transition-state theory on r2SCAN+rVV10 gives the reaction H2(g) + CH3* → H* + CH4(g) (exchange with a surface group; the molecule's H atom bonds to the surface group's C atom, and the rest of the molecule stays on the surface) at a surface Ga atom on otherwise clean GaAs(111)A with the 2×2 reconstruction (neighbouring As capped by H, 1.66 nm² simulation cell) (remark: not checked against measurements) a lg(r/s⁻¹) per free surface site, gas → TS, 1 Torr, 400 °C of -7.1, a lg(r/s⁻¹) per free surface site, gas → TS, 1 Torr, 550 °C of -5.2 and a lg(r/s⁻¹) per free surface site, gas → TS, 1 Torr, 700 °C of -3.9.

transition-state theory on r2SCAN+rVV10 gives the etch step (*C)3Si• + CHF3(g) → (*C)3SiF + CHF2(g) (the dangling bond taking F from CHF3) on H-terminated 4H-SiC(0001) (one H per surface Si atom) (0.98 nm² slab model) (remark: this method missed its lab check on barriers; on the hexagonally stacked one of this polytype's two terraces; semilocal DFT tends to lower or remove radicals' barriers) a common logarithm of the rate in s⁻¹ per empty site for crossing the barrier from the gas at 1 Torr and 25 °C of -11.4, a common logarithm of the rate in s⁻¹ per empty site for crossing the barrier from the gas at 1 Torr and 250 °C of -5.3, a common logarithm of the rate in s⁻¹ per empty site for crossing the barrier from the gas at 1 Torr and 600 °C of -1.8 and a log10(k/s⁻¹) for barrier crossing from the adsorbed state at 25 °C of -3.2.

transition-state theory on rev-vdW-DF2//r2SCAN+rVV10 gives the etch step (*Si)(*SiH)2Si• + CHF3(g) → (*Si)(*SiH)2SiF + CHF2(g) (the dangling bond taking F from CHF3) on Si(110), with one H on each top Si atom (1.25 nm² cell) (remark: r2SCAN+rVV10 missed its lab check on barriers; semilocal DFT tends to lower or remove radicals' barriers) a common logarithm of the rate in s⁻¹ per empty site for crossing the barrier from the gas at 1 Torr and 25 °C of -10.4, a common logarithm of the rate in s⁻¹ per empty site for crossing the barrier from the gas at 1 Torr and 250 °C of -4.6, a common logarithm of the rate in s⁻¹ per empty site for crossing the barrier from the gas at 1 Torr and 600 °C of -1.2, a log10(k/s⁻¹) for barrier crossing from the adsorbed state at 25 °C of -2.5 and a log10(k/s⁻¹) for barrier crossing from the adsorbed state at 250 °C of 4.2.

transition-state theory on r2SCAN+rVV10 gives the reaction N-Si(SiCl3)(NH2)2* + NH3 → N-Si(NH2)3* + SiHCl3 (co-reactant's ligand exchange; following N-H* + Si2Cl6 → N-Si(SiCl3)Cl2* + HCl and then N-Si(SiCl3)Cl2* + NH3 → N-Si(SiCl3)Cl(NH2)* + HCl and then N-Si(SiCl3)Cl(NH2)* + NH3 → N-Si(SiCl3)(NH2)2* + HCl; the grafted Si is bonded to one NH of the surface; SiCl3 = trichlorosilyl) on β-Si3N4(0001) surface with 6.0 NH2/nm² and 6.0 NH/nm² (lateral cell size 1.50 nm²) (remark: this method missed its lab check on barriers) a log_10 r for barrier crossing from the gas phase (r in s⁻¹ per unoccupied site, p = 1 Torr, T = 100 °C) of -3.1, a log_10 r for barrier crossing from the gas phase (r in s⁻¹ per unoccupied site, p = 1 Torr, T = 200 °C) of -2.2, a log_10 r for barrier crossing from the gas phase (r in s⁻¹ per unoccupied site, p = 1 Torr, T = 300 °C) of -1.6, a log_10 r for barrier crossing from the gas phase (r in s⁻¹ per unoccupied site, p = 1 Torr, T = 400 °C) of -1.1, a log10(k/s⁻¹) from the adsorbed state at 100 °C of 1.5 and a log10(k/s⁻¹) from the adsorbed state at 200 °C of 3.5.

transition-state theory on rev-vdW-DF2//r2SCAN+rVV10 predicts that the ligand transfer F* + SiBr4 → Br* + SiFBr3, which hands Br to a top Li atom (originally bonded to 5 F) on (100) facet of LiF (A = 1.18 nm² per surface cell) (remark: r2SCAN+rVV10 missed its lab check on barriers; the saddle may be that of another motion) has a log10 of the pseudo-first-order rate constant in s⁻¹ per free site, from the gas at 1 Torr and 150 °C of -7.6, a log10 of the pseudo-first-order rate constant in s⁻¹ per free site, from the gas at 1 Torr and 250 °C of -6.1, a log10 of the pseudo-first-order rate constant in s⁻¹ per free site, from the gas at 1 Torr and 350 °C of -5.0, a log10(k/s⁻¹) from the adsorbed state at 150 °C of 0.9, a log10(k/s⁻¹) from the adsorbed state at 250 °C of 3.1 and a log10(k/s⁻¹) from the adsorbed state at 350 °C of 4.5.

transition-state theory on rev-vdW-DF2//r2SCAN+rVV10 gives the reaction Ge2H6(g) + Cl* → GeH3* + GeH3Cl(g) (exchange with a surface group; the two bonds swap partners) at a surface Sn atom next to Ge on Cl-covered Ge(001)-2×1 (2.56 nm² cell) (remark: not checked against measurements; other bonds change too) a lg(r/s⁻¹) per free surface site, gas → TS, 1 Torr, 300 °C of -8.3, a lg(r/s⁻¹) per free surface site, gas → TS, 1 Torr, 400 °C of -6.7, a lg(r/s⁻¹) per free surface site, gas → TS, 1 Torr, 500 °C of -5.4, a log10(k/s⁻¹) from the adsorbed state at 300 °C of 1.5, a log10(k/s⁻¹) from the adsorbed state at 400 °C of 3.4 and a log10(k/s⁻¹) from the adsorbed state at 500 °C of 4.8.

transition-state theory on RPBE//r2SCAN+rVV10 gives the reaction (O)2BCl* + H2O → (O)2B(OH)* + HCl (co-reactant's ligand exchange; following O-H* + BCl3 → O-BCl2* + HCl and then O-H* + O-BCl2* → (O)2BCl* + HCl; the grafted B is bonded to two O of the surface) on amorphous SiO2 with 4.1 OH per nm² (1.45 nm² cell) (remark: r2SCAN+rVV10 missed its lab check on barriers; one patch of a glass that a learned potential made) a log_10 r for barrier crossing from the gas phase (r in s⁻¹ per unoccupied site, p = 1 Torr, T = 100 °C) of -11.1, a log_10 r for barrier crossing from the gas phase (r in s⁻¹ per unoccupied site, p = 1 Torr, T = 200 °C) of -8.6, a log_10 r for barrier crossing from the gas phase (r in s⁻¹ per unoccupied site, p = 1 Torr, T = 300 °C) of -7.1 and a log_10 r for barrier crossing from the gas phase (r in s⁻¹ per unoccupied site, p = 1 Torr, T = 400 °C) of -5.9.

transition-state theory on RPBE//r2SCAN+rVV10 predicts that the reaction O-Ti(OiPr)3* + H2O → O-Ti(OH)(OiPr)2* + iPrOH (co-reactant's ligand exchange; following O-H* + Ti(OiPr)4 → O-Ti(OiPr)3* + iPrOH; the grafted Ti is bonded to two O and one OH of the surface) on amorphous Ta2O5 with 4.7×10¹⁴ OH/cm² (lateral cell area of 1.27 nm²) (remark: r2SCAN+rVV10 missed its lab check on barriers; one patch of a glass that a learned potential made; the barrier may be largely the molecule's release from another site) has a lg(r/s⁻¹) per free surface site, gas → TS, 1 Torr, 100 °C of -0.4, a lg(r/s⁻¹) per free surface site, gas → TS, 1 Torr, 200 °C of 0.1, a lg(r/s⁻¹) per free surface site, gas → TS, 1 Torr, 300 °C of 0.4 and a lg(r/s⁻¹) per free surface site, gas → TS, 1 Torr, 400 °C of 0.7.

transition-state theory on HSE06-D3(BJ)//r2SCAN+rVV10 predicts that the etch step (*Ge)GeH2(OH) + HCl(g) → *GeH + GeH2Cl(OH)(g) (HCl breaking the last Ge-Ge back bond) on H-covered Ge(111) with one adatom bound to each topmost Ge (1.25 nm² slab model) (remark: r2SCAN+rVV10 missed its lab check on barriers) has a common logarithm of the rate in s⁻¹ per empty site for crossing the barrier from the gas at 1 Torr and 25 °C of -18.4, a common logarithm of the rate in s⁻¹ per empty site for crossing the barrier from the gas at 1 Torr and 250 °C of -9.4, a common logarithm of the rate in s⁻¹ per empty site for crossing the barrier from the gas at 1 Torr and 600 °C of -4.5, a log10(k/s⁻¹) for barrier crossing from the adsorbed state at 25 °C of -15.6, a log10(k/s⁻¹) for barrier crossing from the adsorbed state at 250 °C of -3.7 and a log10(k/s⁻¹) for barrier crossing from the adsorbed state at 600 °C of 2.6.

transition-state theory on r2SCAN+rVV10 predicts that the reaction O-ZrCl3* + H2O → O-ZrCl2(OH)* + HCl (co-reactant's ligand exchange; following O-H* + ZrCl4 → O-ZrCl3* + HCl; the grafted Zr is bonded to two O and one OH of the surface) on hydroxylated m-HfO2(-111) with 2.3 terminal and 2.3 bridging OH per nm² (lateral cell size 1.31 nm²) (remark: this method missed its lab check on barriers; a higher saddle may lie on the way; the barrier may be largely the molecule's release from another site; the products lie above the transition state) has a log_10 r for barrier crossing from the gas phase (r in s⁻¹ per unoccupied site, p = 1 Torr, T = 400 °C) of 1.6, a log10(k/s⁻¹) from the adsorbed state at 100 °C of -7.6, a log10(k/s⁻¹) from the adsorbed state at 200 °C of -3.1, a log10(k/s⁻¹) from the adsorbed state at 300 °C of -0.1 and a log10(k/s⁻¹) from the adsorbed state at 400 °C of 2.0.

transition-state theory on r2SCAN+rVV10 gives the reaction InCH3(g) + H* → InH(CH3)* (insertion in a surface bond) at a surface N atom on H/GaN(000-1) (H coverage of 3/4 monolayer, surface supercell of 1.05 nm²) (remark: not checked against measurements) a lg(r/s⁻¹) per free surface site, gas → TS, 1 Torr, 700 °C of 1.2, a lg(r/s⁻¹) per free surface site, gas → TS, 1 Torr, 900 °C of 1.5, a lg(r/s⁻¹) per free surface site, gas → TS, 1 Torr, 1100 °C of 1.7, a log10(k/s⁻¹) from the adsorbed state at 700 °C of 5.9, a log10(k/s⁻¹) from the adsorbed state at 900 °C of 7.2 and a log10(k/s⁻¹) from the adsorbed state at 1100 °C of 8.1.

transition-state theory on RPBE//r2SCAN+rVV10 predicts that the etch step (*C)3CH + HCl(g) → (*C)3CCl + H2(g) (HCl replacing H) on diamond(111), with one H on each top C atom (0.88 nm² cell) (remark: r2SCAN+rVV10 missed its lab check on barriers; the saddle may be that of another motion) has a common logarithm of the rate in s⁻¹ per empty site for crossing the barrier from the gas at 1 Torr and 25 °C of -40.3, a common logarithm of the rate in s⁻¹ per empty site for crossing the barrier from the gas at 1 Torr and 250 °C of -20.9 and a common logarithm of the rate in s⁻¹ per empty site for crossing the barrier from the gas at 1 Torr and 600 °C of -10.3.

transition-state theory on RPBE//r2SCAN+rVV10 predicts that the reaction H2O(g) + C2H5* → OH* + C2H6(g) (exchange with a surface group; the molecule's H atom bonds to the surface group's C atom, and the rest of the molecule stays on the surface) at a surface In atom on InN(0001) with co-adsorbed H on surrounding sites (three-quarters of the surface atoms H-terminated, an adjacent In among them, A = 1.30 nm² per cell) (remark: not checked against measurements) has a lg(r/s⁻¹) per free surface site, gas → TS, 1 Torr, 400 °C of 0.6, a lg(r/s⁻¹) per free surface site, gas → TS, 1 Torr, 550 °C of 1.0, a lg(r/s⁻¹) per free surface site, gas → TS, 1 Torr, 700 °C of 1.2, a log10(k/s⁻¹) from the adsorbed state at 400 °C of 7.2, a log10(k/s⁻¹) from the adsorbed state at 550 °C of 8.2 and a log10(k/s⁻¹) from the adsorbed state at 700 °C of 8.9.

transition-state theory on HSE06-D3(BJ)//r2SCAN+rVV10 gives the reaction AsH3(g) + CH3* → AsH2* + CH4(g) (exchange with a surface group; the molecule's H atom bonds to the surface group's C atom, and the rest of the molecule stays on the surface) at a surface In atom on otherwise clean InSb(110) (a neighbouring Sb bears H, 1.80 nm² cell) (remark: not checked against measurements) a lg(r/s⁻¹) per free surface site, gas → TS, 1 Torr, 300 °C of -0.9, a lg(r/s⁻¹) per free surface site, gas → TS, 1 Torr, 400 °C of -0.5, a lg(r/s⁻¹) per free surface site, gas → TS, 1 Torr, 500 °C of -0.2, a log10(k/s⁻¹) from the adsorbed state at 300 °C of 3.0, a log10(k/s⁻¹) from the adsorbed state at 400 °C of 4.2 and a log10(k/s⁻¹) from the adsorbed state at 500 °C of 5.1.

transition-state theory on RPBE//r2SCAN+rVV10 gives the reaction O-H* + SiI4 → O-SiI3* + HI (first ligand exchange) on hydroxylated α-Al2O3(0001) slab carrying 15.3 bridging OH groups per square nanometre (lateral cell size 1.37 nm²) (remark: r2SCAN+rVV10 missed its lab check on barriers) a log_10 r for barrier crossing from the gas phase (r in s⁻¹ per unoccupied site, p = 1 Torr, T = 100 °C) of -26.1, a log_10 r for barrier crossing from the gas phase (r in s⁻¹ per unoccupied site, p = 1 Torr, T = 200 °C) of -20.5, a log_10 r for barrier crossing from the gas phase (r in s⁻¹ per unoccupied site, p = 1 Torr, T = 300 °C) of -16.8 and a log_10 r for barrier crossing from the gas phase (r in s⁻¹ per unoccupied site, p = 1 Torr, T = 400 °C) of -14.2.

transition-state theory on rev-vdW-DF2//r2SCAN+rVV10 predicts that the etch step (*N)(*O)2SiF + HF(g) → (*O)2SiF2 + *NH (HF breaking the Si-N back bond) on amorphous Si2N2O with 1.7 NH2, 3.4 OH and 3.4 NH per nm² (at the Si that starts bonded to F at 1.59, O at 1.62, O at 1.62 and N at 1.70 Å, whose 1.70 Å bond breaks, 1.18 nm² cell) (remark: r2SCAN+rVV10 missed its lab check on barriers; its edge-sharing tetrahedra may be unusually reactive; one patch of a glass that a learned potential made; one site of one small amorphous model; the surface is metastable, as it has a lower form) has a common logarithm of the rate in s⁻¹ per empty site for crossing the barrier from the gas at 1 Torr and 250 °C of -3.6, a common logarithm of the rate in s⁻¹ per empty site for crossing the barrier from the gas at 1 Torr and 600 °C of -1.0, a log10(k/s⁻¹) for barrier crossing from the adsorbed state at 25 °C of -10.7, a log10(k/s⁻¹) for barrier crossing from the adsorbed state at 250 °C of -0.6 and a log10(k/s⁻¹) for barrier crossing from the adsorbed state at 600 °C of 4.8.

transition-state theory on HSE06-D3(BJ)//r2SCAN+rVV10 predicts that the ligand transfer F* + Al(CH3)3 → CH3* + AlF(CH3)2, which hands CH3 to a top La atom (originally bonded to 9 F; already with 1 CH3 in place of as many F) on (0001) facet of LaF3 (A = 1.33 nm² per surface cell) (remark: r2SCAN+rVV10 missed its lab check on barriers; a higher saddle may lie on the way; a lower path may exist; the products lie above the transition state) has a log10 of the pseudo-first-order rate constant in s⁻¹ per free site, from the gas at 1 Torr and 350 °C of -2.6, a log10(k/s⁻¹) from the adsorbed state at 150 °C of -7.0, a log10(k/s⁻¹) from the adsorbed state at 250 °C of -3.2 and a log10(k/s⁻¹) from the adsorbed state at 350 °C of -0.6.

transition-state theory on r2SCAN+rVV10 gives the reaction SiH4(g) → SiH3* + H* (dissociative adsorption; SiH3 goes to the P atom and H to the In atom) at two top atoms that face each other across a trough (bare In and bare P) on adsorbate-free InP(110) (lateral cell size 1.47 nm²) (remark: this method missed its lab check on barriers) a log_10 r for barrier crossing from the gas phase (r in s⁻¹ per unoccupied site, p = 1 Torr, T = 400 °C) of 1.5, a log_10 r for barrier crossing from the gas phase (r in s⁻¹ per unoccupied site, p = 1 Torr, T = 550 °C) of 1.7, a log_10 r for barrier crossing from the gas phase (r in s⁻¹ per unoccupied site, p = 1 Torr, T = 700 °C) of 1.8, a log10(k/s⁻¹) from the adsorbed state at 400 °C of 8.0, a log10(k/s⁻¹) from the adsorbed state at 550 °C of 8.5 and a log10(k/s⁻¹) from the adsorbed state at 700 °C of 8.8.

transition-state theory on ωB97M-V//r2SCAN+rVV10 predicts that the ligand transfer F* + SiHCl(CH3)2 → Cl* + SiHF(CH3)2, which hands Cl to a top Cd atom (originally bonded to 7 F) on (111) facet of CdF2 (A = 1.50 nm² per surface cell) (remark: r2SCAN+rVV10 missed its lab check on barriers) has a log10 of the pseudo-first-order rate constant in s⁻¹ per free site, from the gas at 1 Torr and 150 °C of 2.9, a log10 of the pseudo-first-order rate constant in s⁻¹ per free site, from the gas at 1 Torr and 250 °C of 2.5, a log10 of the pseudo-first-order rate constant in s⁻¹ per free site, from the gas at 1 Torr and 350 °C of 2.3, a log10(k/s⁻¹) from the adsorbed state at 150 °C of 8.8, a log10(k/s⁻¹) from the adsorbed state at 250 °C of 9.4 and a log10(k/s⁻¹) from the adsorbed state at 350 °C of 9.8.

transition-state theory on rev-vdW-DF2//r2SCAN+rVV10 gives the reaction Ga(CH3)3(g) → Ga(CH3)2* + CH3* (dissociative adsorption) at the two atoms of one dimer (bare As and bare As) on clean β2(2×4) reconstruction of InAs(001) (top-layer dimer, 2.96 nm² cell) (remark: r2SCAN+rVV10 missed its lab check on barriers) a lg(r/s⁻¹) per free surface site, gas → TS, 1 Torr, 400 °C of -4.5, a lg(r/s⁻¹) per free surface site, gas → TS, 1 Torr, 550 °C of -3.4, a lg(r/s⁻¹) per free surface site, gas → TS, 1 Torr, 700 °C of -2.7, a log10(k/s⁻¹) from the adsorbed state at 400 °C of 4.1, a log10(k/s⁻¹) from the adsorbed state at 550 °C of 5.8 and a log10(k/s⁻¹) from the adsorbed state at 700 °C of 6.9.